DFT results

tetragonal (P42/nmc) HfO2 doped with Si on 6.25% of the cation sites, plus uncompensated vacancies on 1.56% of the O sites, stress-free, one quasi-random Hf30Si2O63 cell
functional: DFT-HSE06
remark: the same calculation in r2SCAN+rVV10 missed its lab check; the tetragonal cell is distorted, and is tetragonal only on average
mean static relative permittivity at constant strain: 46.3
minimum principal value of the static relative permittivity tensor at fixed strain: 19.3
median principal value of the static relative permittivity tensor, constant strain: 36.4
maximum principal value of the clamped static dielectric tensor (constant strain): 83.0

polar orthorhombic (Pca21) ZrO2 with Sc on 6.25% of the cation sites and compensating vacancies on 1.56% of the O sites, (111) film at +2% biaxial strain, one quasi-random Zr30Sc2O63 cell
functional: r²SCAN+rVV10
remark: not checked against measurements
mean static relative permittivity at constant strain: 28.5
κ along the surface normal of the film (static, fixed strain): 27.4
mean high-frequency relative permittivity: 4.99
static dielectric constant along the long a axis at fixed strain: 22.2
low-frequency dielectric constant along [010], clamped cell: 29.6
clamped static relative permittivity along the polar axis c: 33.9

anatase TiO2 with 1 Mg for Ti and 1 W for Ti in 8 formula units, lowest arrangement found, stress-free, space group P-42m, the ideal anatase cell's axes a ≤ b, single domain at 0 K and fixed strain
functional: DFT-PBEsol
remark: the same calculation in r2SCAN+rVV10 missed its lab check
average static dielectric constant: 43.1
static ε_r (E ∥ a): 52.9
static dielectric tensor component ε_bb: 52.9
c-axis static κ: 23.5

P42/nmc tetragonal Hf0.5Zr0.5O2 containing 6.25% scandium and 3.12% tungsten on the metal sites, stress-free, one quasi-random Zr15Hf14Sc2WO64 cell
functional: DFT-HSE06
remark: the same calculation in r2SCAN+rVV10 missed its lab check
mean static relative permittivity at constant strain: 59.4
minimum principal value of the static relative permittivity tensor at fixed strain: 19.4
median principal value of the static relative permittivity tensor, constant strain: 64.7
maximum principal value of the clamped static dielectric tensor (constant strain): 94.0

monoclinic HfO2 (P21/c), clamped to the polar phase's (111) plane at +1% biaxial strain, in its own lowest orientation
functional: DFT-r2SCAN
remark: not checked against measurements
mean static relative permittivity at constant strain: 18.6
static ε^S_33 in the film frame, long axis at ~55° and twofold axis at ~55° to the film normal, normal within the obtuse monoclinic angle: 20.0
mean high-frequency relative permittivity: 4.71
minimum principal value of the static relative permittivity tensor at fixed strain: 15.7
median principal value of the static relative permittivity tensor, constant strain: 19.5
maximum principal value of the clamped static dielectric tensor (constant strain): 20.5

perovskite SrTiO3 with 4 Sn for Ti in 8 formula units, one quasi-random cell, stress-free, space group P1, pseudocubic axes a ≤ b ≤ c, single domain at 0 K and fixed strain
functional: DFT (LDA)
remark: the same calculation in r2SCAN+rVV10 missed its lab check; the cell is polar, so this may be a frozen ferroelectric's response; omits the quantum motion that keeps real SrTiO3 non-polar
average static dielectric constant: 67.1
static ε_r (E ∥ a): 113
static dielectric tensor component ε_bb: 44.2
c-axis static κ: 44.2

Ga-doped rutile TiO2 with 2 Ga replacing Ti and 1 O vacancy per 12 formula units, lowest arrangement found, stress-free, space group Pmm2, the ideal rutile cell's axes a ≤ b, single domain at 0 K and fixed strain
functional: DFT (LDA)
remark: the same calculation in r2SCAN+rVV10 missed its lab check; functionals disagree over twofold along one direction; the cell is polar, so this may be a frozen ferroelectric's response; undoped rutile TiO2 comes out much too soft
average static dielectric constant: 187
static ε_r (E ∥ a): 97.9
static dielectric tensor component ε_bb: 97.9
c-axis static κ: 366

polar orthorhombic (Pca21) HfO2 with Si on 3.12% of the cation sites and uncompensated vacancies on 3.12% of the O sites, stress-free, one quasi-random Hf31SiO62 cell
functional: DFT-HSE06
remark: not checked against measurements
mean static relative permittivity at constant strain: 21.5
mean high-frequency relative permittivity: 4.69
static dielectric constant along the long a axis at fixed strain: 19.0
low-frequency dielectric constant along [010], clamped cell: 23.8
clamped static relative permittivity along the polar axis c: 21.8

monoclinic Hf0.5Zr0.5O2, space group P21/c, doped with lutetium (6.25% of cation sites) and containing 1.56% compensating oxygen vacancies, clamped to the polar phase's (111) plane at +2% biaxial strain, in its own lowest orientation, one quasi-random Hf15Zr15Lu2O63 cell
functional: DFT (LDA)
remark: not checked against measurements
mean static relative permittivity at constant strain: 19.2
static ε^S_33 in the film frame, long axis at ~55° and twofold axis at ~55° to the film normal, normal within the obtuse monoclinic angle: 19.5
mean high-frequency relative permittivity: 5.23
minimum principal value of the static relative permittivity tensor at fixed strain: 16.4
median principal value of the static relative permittivity tensor, constant strain: 20.2
maximum principal value of the clamped static dielectric tensor (constant strain): 21.0

monoclinic (P21/c) ZrO2 with Be on 3.12% of the cation sites and compensating vacancies on 1.56% of the O sites, clamped to the polar phase's (001) plane at -2% biaxial strain, in its own lowest orientation, one quasi-random Zr31BeO63 cell
functional: DFT-r2SCAN
remark: not checked against measurements
mean static relative permittivity at constant strain: 18.9
static ε^S_33 in the film frame, long axis along the normal and twofold axis in the plane: 16.1
mean high-frequency relative permittivity: 4.79
minimum principal value of the static relative permittivity tensor at fixed strain: 15.8
median principal value of the static relative permittivity tensor, constant strain: 20.3
maximum principal value of the clamped static dielectric tensor (constant strain): 20.6

monoclinic Hf0.5Zr0.5O2 (P21/c), clamped to the polar phase's (111) plane at -2% biaxial strain, in its own lowest orientation, one quasi-random Hf16Zr16O64 cell
functional: DFT-r2SCAN
remark: not checked against measurements; the monoclinic phase is strongly distorted
mean static relative permittivity at constant strain: 21.3
clamped out-of-plane static permittivity, long axis ≈55° and twofold axis ≈55° from the film normal, normal within its acute angle: 20.4
mean high-frequency relative permittivity: 4.69
minimum principal value of the static relative permittivity tensor at fixed strain: 15.6
median principal value of the static relative permittivity tensor, constant strain: 21.1
maximum principal value of the clamped static dielectric tensor (constant strain): 27.2

La-doped tetragonal (P42/nmc) Hf0.5Zr0.5O2 with La on 18.8% of cation sites and compensating vacancies on 4.69% of O sites, stress-free, one quasi-random Hf13Zr13La6O61 cell
functional: DFT-HSE06
remark: the same calculation in r2SCAN+rVV10 missed its lab check; the tetragonal cell is distorted, and is tetragonal only on average; nearer to cubic than to tetragonal
mean static relative permittivity at constant strain: 29.0
minimum principal value of the static relative permittivity tensor at fixed strain: 24.5
median principal value of the static relative permittivity tensor, constant strain: 30.3
maximum principal value of the clamped static dielectric tensor (constant strain): 32.1

P21/c Hf0.5Zr0.5O2 with 6.25% of the cations replaced by Ge, clamped to the polar phase's (111) plane at +1% biaxial strain, in its own lowest orientation, one quasi-random Hf15Zr15Ge2O64 cell
functional: r²SCAN+rVV10
remark: not checked against measurements; the monoclinic phase is strongly distorted
mean static relative permittivity at constant strain: 32.9
clamped out-of-plane static permittivity, long axis ≈55° and twofold axis ≈55° from the film normal, normal within its acute angle: 24.3
mean high-frequency relative permittivity: 4.70
minimum principal value of the static relative permittivity tensor at fixed strain: 17.5
median principal value of the static relative permittivity tensor, constant strain: 27.4
maximum principal value of the clamped static dielectric tensor (constant strain): 53.9

P21/c Hf0.5Zr0.5O2 with 18.8% of the cations replaced by Sn, stress-free, one quasi-random Hf13Zr13Sn6O64 cell
functional: DFT-PBEsol
mean static relative permittivity at constant strain: 19.7
minimum principal value of the static relative permittivity tensor at fixed strain: 15.9
median principal value of the static relative permittivity tensor, constant strain: 19.9
maximum principal value of the clamped static dielectric tensor (constant strain): 23.2

La–Ga co-doped polar o-phase ZrO2 (Pca2_1) with La on 3.12% and Ga on 3.12% of cation sites, compensated by vacancies on 1.56% of O sites, stress-free, one quasi-random Zr30LaGaO63 cell
functional: DFT-HSE06
mean static relative permittivity at constant strain: 25.3
static dielectric constant along the long a axis at fixed strain: 22.2
low-frequency dielectric constant along [010], clamped cell: 26.1
clamped static relative permittivity along the polar axis c: 27.5

tetragonal (P42/nmc) HfO2 with La on 6.25% of the cation sites and compensating vacancies on 1.56% of the O sites, clamped to the polar phase's (111) plane at -1% biaxial strain, in its own lowest orientation, one quasi-random Hf30La2O63 cell
functional: DFT-r2SCAN
remark: the same calculation in r2SCAN+rVV10 missed its lab check; the tetragonal cell is distorted, and is tetragonal only on average
mean static relative permittivity at constant strain: 31.1
out-of-plane static dielectric constant (constant strain, fourfold axis ~55° from the surface normal): 34.1
minimum principal value of the static relative permittivity tensor at fixed strain: 24.0
median principal value of the static relative permittivity tensor, constant strain: 31.1
maximum principal value of the clamped static dielectric tensor (constant strain): 38.3

P42/nmc tetragonal HfO2 containing 6.25% calcium and 6.25% molybdenum on the metal sites, stress-free, one quasi-random Hf28Ca2Mo2O64 cell
functional: DFT-HSE06
remark: the same calculation in r2SCAN+rVV10 missed its lab check; the tetragonal cell is distorted, and is tetragonal only on average; the cell is held, and may deform if free
mean static relative permittivity at constant strain: 29.4
minimum principal value of the static relative permittivity tensor at fixed strain: 22.8
median principal value of the static relative permittivity tensor, constant strain: 29.6
maximum principal value of the clamped static dielectric tensor (constant strain): 35.9

P21/c ZrO2 with 6.25% of the cations replaced by Ti, clamped to the polar phase's (001) plane at -2% biaxial strain, in its own lowest orientation, one quasi-random Zr30Ti2O64 cell
functional: DFT-r2SCAN
remark: not checked against measurements
mean static relative permittivity at constant strain: 20.5
static ε^S_33 in the film frame, long axis along the normal and twofold axis in the plane: 16.9
mean high-frequency relative permittivity: 5.00
minimum principal value of the static relative permittivity tensor at fixed strain: 16.5
median principal value of the static relative permittivity tensor, constant strain: 22.1
maximum principal value of the clamped static dielectric tensor (constant strain): 22.9

ZrO2 in the tetragonal P42/nmc phase with 18.8% silicon substitution on the cation sublattice, stress-free, one quasi-random Zr26Si6O64 cell
functional: DFT-PBEsol
remark: the same calculation in r2SCAN+rVV10 missed its lab check; the tetragonal cell is distorted, and is tetragonal only on average
mean static relative permittivity at constant strain: 28.1
minimum principal value of the static relative permittivity tensor at fixed strain: 20.5
median principal value of the static relative permittivity tensor, constant strain: 25.1
maximum principal value of the clamped static dielectric tensor (constant strain): 38.6

polar orthorhombic Hf0.5Zr0.5O2 with Ce substituting for 6.25% of the cations, (111) film at -3% biaxial strain, one quasi-random Hf15Zr15Ce2O64 cell
functional: DFT (LDA)
remark: not checked against measurements
mean static relative permittivity at constant strain: 23.5
κ along the surface normal of the film (static, fixed strain): 24.9
mean high-frequency relative permittivity: 5.51
static dielectric constant along the long a axis at fixed strain: 20.0
low-frequency dielectric constant along [010], clamped cell: 24.5
clamped static relative permittivity along the polar axis c: 26.0

(Y, V) co-doped rutile TiO2 with 1 Y and 1 V on Ti sites in 8 formula units, lowest arrangement found, stress-free, space group Cm, the ideal rutile cell's axes a ≤ b, single domain at 0 K and fixed strain
functional: DFT (LDA)
remark: the same calculation in r2SCAN+rVV10 missed its lab check; functionals give different forms of the rutile cell; the cell is polar, so this may be a frozen ferroelectric's response; undoped rutile TiO2 comes out much too soft
average static dielectric constant: 71.3
static ε_r (E ∥ a): 61.6
static dielectric tensor component ε_bb: 61.6
c-axis static κ: 90.5

monoclinic Hf0.5Zr0.5O2, space group P21/c, doped with yttrium (6.25% of cation sites) and containing 1.56% compensating oxygen vacancies, clamped to the polar phase's (111) plane at +3% biaxial strain, in its own lowest orientation, one quasi-random Hf15Zr15Y2O63 cell
functional: DFT-PBEsol
remark: not checked against measurements
mean static relative permittivity at constant strain: 20.4
static ε^S_33 in the film frame, long axis at ~55° and twofold axis at ~55° to the film normal, normal within the obtuse monoclinic angle: 20.3
mean high-frequency relative permittivity: 5.16
minimum principal value of the static relative permittivity tensor at fixed strain: 16.9
median principal value of the static relative permittivity tensor, constant strain: 21.4
maximum principal value of the clamped static dielectric tensor (constant strain): 22.9

polar orthorhombic (Pca21) ZrO2 with Al on 3.12% of the cation sites, Y on 3.12% of the cation sites and compensating vacancies on 1.56% of the O sites, stress-free, one quasi-random Zr30AlYO63 cell
functional: DFT (LDA)
mean static relative permittivity at constant strain: 25.0
static dielectric constant along the long a axis at fixed strain: 20.5
low-frequency dielectric constant along [010], clamped cell: 26.5
clamped static relative permittivity along the polar axis c: 27.8

vacancy-compensated Gd-doped Pca2₁ ZrO2, Gd on 6.25% of cation sites and vacancies on 1.56% of O sites, stress-free, one quasi-random Zr30Gd2O63 cell
functional: r²SCAN+rVV10
mean static relative permittivity at constant strain: 26.6
static dielectric constant along the long a axis at fixed strain: 21.3
low-frequency dielectric constant along [010], clamped cell: 26.9
clamped static relative permittivity along the polar axis c: 31.7